First-principles data

Within CCSD(T)//ωB97X-D3(BJ), the gas-phase dissociative ionization e⁻ + Ir(O2CH)2 → Ir(O2CH) + O2CH⁺ (rearranged) + 2 e⁻ (remark: not checked against measurements; a ground state's spin is unsure) is found to have a 0 K thermochemical threshold energy of 12.65 eV.
Within r2SCAN-D4//ωB97X-D3(BJ), gaseous Mg(O2CH)2 (name: bis(formato)magnesium) (remark: not checked against measurements; an electronic state is unsure) is found to have a vertical ionization energy of 10.59 eV.
Within B2GP-PLYP-D3(BJ)//ωB97X-D3(BJ), the gas-phase dissociative ionization e⁻ + InMe(SH) → InMe + SH⁺ + 2 e⁻ (remark: not checked against measurements) is found to have a 0 K thermochemical threshold energy of 12.08 eV.
CF3C(O)2CHC(O)O_ads on copper (111) was studied in RPBE//rev-vdW-DF2 (remark: the same calculation in rev-vdW-DF2 missed its lab check), where its energy of formation from H2O(g), CH4(g), HF(g) and H2(g) equals 11.72 eV.
A freestanding 1.35-nm-thick (110)-oriented thin film of Rh (Fm-3m, no. 225) (thickness of 10 atomic planes) was studied in DFT-r2SCAN (remark: this method missed its lab check on elements' work functions; magnetic here, unlike the bulk, perhaps spuriously), where its work function Φ equals 4.64 eV.
the reaction Ta(N(CH3)2)4(NH2)* → Ta(N(CH3)2)4(NH)* + H* on N-terminated ε-TaN(10-11) was studied in harmonic transition-state theory on optB88-vdW//rev-vdW-DF2 (remark: the same calculation in rev-vdW-DF2 missed its lab check on barriers), where its log10 of the rate constant of the forward reaction in s⁻¹ at 200 °C equals 6.9, its log10 of the rate constant of the forward reaction in s⁻¹ at 300 °C equals 8.0, its log10 of the rate constant of the forward reaction in s⁻¹ at 400 °C equals 8.7 and its log10 of the reverse rate constant in s⁻¹ at 300 °C, per site at unit coverages equals -6.3.
Within r2SCAN ΔSCF on r2SCAN+rVV10 geometries, a C atom (in C6H14N; bonded to H, N and 2 C; one of 2 alike) of the adsorbed product of the step SiH3(NiPr2) → SiH3* + NiPr2* on bare Mo(110) (coverage 0.89 per nm²) (remark: its lab check passed, but had no case like this; the product may have lower forms) is found to have a C 1s binding energy (referenced to the Fermi level, calibrated to one measured line) of 285.65 eV.
dissociative electron capture by gaseous B(O)H to give BH + O⁻ was studied in CCSD(T)//ωB97X-D3(BJ) (remark: not checked against measurements), where its 0 K thermochemical threshold energy equals 8.05 eV.
Be solute atom at an W lattice site, coherent TB on (112), in W (Im-3m, no. 229) was studied in PBEsol on r2SCAN geometries (remark: not checked against measurements), where its segregation energy at the site closest to the fault plane (negative = bound) equals 0.244 eV and its segregation energy at the lowest-energy site near the fault (negative = bound) equals -0.264 eV.
Within RPBE//rev-vdW-DF2, Ru(EtCp)(dmpd) adsorbed on Ru(0001) precovered with 1.3 dmpd per nm² (1.59 nm² cell, dmpd: 2,4-dimethylpentadienyl) (remark: the same calculation in rev-vdW-DF2 missed its lab check on clean surfaces; it binds differently on the clean surface) is found to have an adsorption energy relative to that on the clean surface (positive = destabilized) of 0.31 eV.
An In atom (bonded to 6 O; 3.70 Å from the defect) at an O vacancy (charge +2; the missing O was bonded to 2 Ga and 1 Zn; nearest metals Ga at 1.9 Å, Ga at 2.0 Å, Zn at 2.7 Å, Zn at 2.8 Å and Zn at 3.2 Å) in amorphous phase of InGaZnO4 (3 K/ps quench) was studied in DFT-r2SCAN (remark: not checked against measurements; a learned potential made the glass; without the cell's charged background, about 0.2 eV higher per unit of positive charge; with the core hole its sign may differ), where its initial-state In 1s binding energy relative to the average for indium in the defect-free film equals 0.16 eV and its initial-state indium 1s core-electron binding energy minus that of the same atom without the defect equals 0.18 eV.
Within transition-state theory on r2SCAN+rVV10, MoCl5 adsorbed on a full inhibitor layer of butylsilane (bound by SiH3(nBu) + H* → SiC4H11* + H2; 2.7 per nm²) on amorphous Al2O3 with 7.2 OH/nm² (1.11 nm² supercell, gas pressure 10 Pa) (remark: not checked against measurements; one patch of a glass that a learned potential made; the slab has a lower form; with estimated vibrations) is found to have a log10 of the equilibrium fractional coverage by the intact molecule at 400 °C, ignoring reactions of -7.3.
The H–Nb complex (H_i–Nb_Hf) in m-HfO2 (charge 0, C1 symmetry, local vibrational mode: the 3rd highest of 3) was studied in HSE06 at r2SCAN's lattice, where its harmonic frequency ω equals 1001 cm-1.
A freestanding 1.1-nm-thick (111)-oriented thin film of TiN (Fm-3m, no. 225) (9-layer slab, Ti-terminated on both sides) was studied in PBEsol on rescaled r2SCAN geometries (remark: this method missed its lab check on elements' work functions), where its work function Φ equals 4.58 eV.
Within r2SCAN-D4//ωB97X-D3(BJ), the gas-phase dissociative ionization e⁻ + Ga(MeCp)Me → Ga(MeCp) + CH3⁺ + 2 e⁻ (remark: not checked against measurements) is found to have a 0 K thermochemical threshold energy of 10.45 eV.
Within RPBE at r2SCAN's lattice, the Ge–C complex (Ge_Si–C_Si) in beta-Si3N4 (C1 geometry, q = -1) (remark: the defect has a further local mode, which wasn't calculated) is found to have a mean separation of the defect's carbon atom from 3 neighbouring nitrogen atoms of 1.439 angstrom.
Within DFT-r2SCAN, Al on Zr's site next to interstitial F in monoclinic ZrO2 (P21/c) (charge -2, on the O site with 3 Zr at 2.05 to 2.16 Å) is found to have a net Bader charge of one oxygen atom located 3.0 Å from the centre of the defect of -1.31 e, a net Bader charge of one oxygen atom located 3.1 Å from the centre of the defect of -1.33 e, a net Bader charge of one oxygen atom located 3.2 Å from the centre of the defect of -1.29 e, a net Bader charge of one oxygen atom located 3.3 Å from the centre of the defect of -1.28 e, a net Bader charge of one zirconium atom located 3.4 Å from the centre of the defect of 2.68 e and a net Bader charge of one oxygen atom located 3.5 Å from the centre of the defect of -1.28 e.
HF/Al(111), clean surface (molecularly adsorbed at 0.91 per nm²) was studied in vdW-DF2 (remark: the same calculation in r2SCAN+rVV10 missed its lab check), where its binding energy to the surface (negative if bound) equals -0.16 eV.
An isolated [110] wire in vacuum, 1.34 nm in diameter, of NiSi2 (Fm-3m, no. 225) (wire stoichiometry Ni14Si27, 41 atoms in the 1D unit cell) was studied in DFT-r2SCAN, where its mean change in bond length after relaxation, relative to the as-cut structure equals -1.2 % and its greatest width of the nanowire between atomic centres equals 12.3 angstrom.
Within r2SCAN with HSE06 band edges, Ni on La's site in hexagonal La2O3 (P-3m1) (remark: less sure for a partly filled d or f shell; r2SCAN misplaces the host's 4f levels; the carriers may be the host's own; a charge may not be stable; the host's gap may be too narrow; this method missed its lab check) is found to have a transition level ε(3+/2+) measured from the VBM of 0.69 eV and a transition level ε(3+/2+) measured down from the CBM of 4.59 eV.
Within DFT-r2SCAN, Os solute atom at an Ta lattice site, coherent TB on (112), in Ta (Im-3m, no. 229) (after a lateral shift from the ideal structure) (remark: not checked against measurements) is found to have a segregation energy at the site closest to the fault plane (negative = bound) of 0.333 eV and a segregation energy at the lowest-energy site near the fault (negative = bound) of 0.116 eV.
An In atom (bonded to 6 O; 3.69 Å from the defect) at an O vacancy (charge 0; the missing O was bonded to 2 In, 1 Ga and 1 Zn; nearest metals Zn at 1.4 Å, In at 2.3 Å, In at 2.4 Å, Ga at 2.4 Å and Zn at 3.5 Å) in In-Ga-Zn oxide (amorphous, 2:1:1 metal atomic ratio) was studied in HSE06 on r2SCAN geometries (remark: such values missed their lab check, which had only other elements; a learned potential made the glass; it may ionize in a larger cell), where its QCC C_Q for In-115 equals 217 MHz.
Within PBEsol on r2SCAN geometries, amorphous TaC with one added Cu atom (largest-void insertion with ionic relaxation, mean of the per-site values) (remark: not checked against measurements; a learned potential made the glass; the glass settled further at some sites) is found to have a solution energy with respect to elemental bulk Cu of -0.34 eV.
C at the Σ5 (210)/[001] symmetric tilt GB in body-centred cubic Nb (A = 0.98 nm² per solute) was studied in DFT-r2SCAN (remark: only its sign was checked against measurements), where its change in Griffith work of interfacial separation per solute atom (Rice-Wang, negative if embrittling), solute at the energetically preferred site on either fracture surface equals 0.49 eV and its change in work of separation per unit area (solute at its most stable site on either fracture surface) equals 0.08 J/m^2.
Within DFT-r2SCAN, an O vacancy in amorphous Ga-Zn oxide (Ga:Zn = 1:5) (150-atom sample no. 6) (remark: a learned potential made the glass; not checked against measurements; corrected for the glass's own relaxation) is found to have a long-range migration barrier from the lowest-energy site, charge state +2 of 1.22 eV.
Within PBE0-D3(BJ)//ωB97X-D3(BJ), the gas-phase dissociative ionization e⁻ + WHCl → WCl⁺ + H + 2 e⁻ (remark: not checked against measurements) is found to have a 0 K thermochemical threshold energy of 10.87 eV.
Within LDA on r2SCAN+rVV10 geometries, La-doped 180° (100) domain wall (La on the Hf site) in the polar orthorhombic Pca2_1 phase of HfO2 (DW type: tetragonal pattern conserved with no polar-layer offset, charge: -1, defect position in nonpolar parent cell: (0.5, 0, 0.5), DW area per defect: 51 Å²) (remark: not checked against measurements; the fixed cell favours places midway through a step; uncorrected for its images' field, which can attract the wall) is found to have an energy of attraction between the defect and the domain wall (negative if they repel) of 0.068 eV.
The reaction Bi (adatom) + As (top layer) → Bi (top layer) + As (adatom) (an adatom's exchange into the top layer) on clean (110) surface of GaAs (surface supercell of 1.35 nm²) was studied in RPBE//r2SCAN+rVV10 (remark: not checked against measurements), where its E_rxn equals 0.79 eV.
the reaction Si(SiH3)Cl3(g) + e⁻ → SiCl3⁺(g) + SiH3(g) + 2e⁻ was studied in r2SCAN-D4//ωB97X-D3(BJ) (remark: not checked against measurements), where its 0 K thermochemical threshold energy equals 11.01 eV.
EtOH adsorbed on fluorinated wurtzite ZnO(10-10), with 11.9 F per nm² (molecularly adsorbed at 0.75 per nm²) was studied in r2SCAN+rVV10 (remark: the surface is metastable, as it has a lower form), where its E_def,surf equals 0.54 eV, its distortion energy of the adsorbate, E_dist,ads equals 0.08 eV, its adsorbate-surface interaction energy E_int at the adsorbed geometry equals -1.75 eV and its nonlocal dispersion contribution to the adsorption energy equals -0.25 eV.
Within B2GP-PLYP-D3(BJ)//ωB97X-D3(BJ), the gas-phase ion-pair formation e⁻ + MoCp(CO)2(NO) → MoCp(CO)2⁺ + NO⁻ + e⁻ (remark: not checked against measurements; a ground state's spin is unsure) is found to have a 0 K thermochemical threshold energy of 10.99 eV.
gaseous ReO2F2 (name: difluorodioxorhenium) was studied in ωB97M-V//ωB97X-D3(BJ), where its Re(5d) character of the attached electron's orbital at the anion's equilibrium geometry equals 61 %, its Re(6s) character of the attached electron's orbital at the anion's equilibrium geometry equals 20 %, its O(2p) character of the attached electron's orbital at the anion's equilibrium geometry equals 10 %, its F(2p) character of the attached electron's orbital at the anion's equilibrium geometry equals 8 % and its RMS radius of the excess-electron orbital in the relaxed anion equals 1.4 angstrom.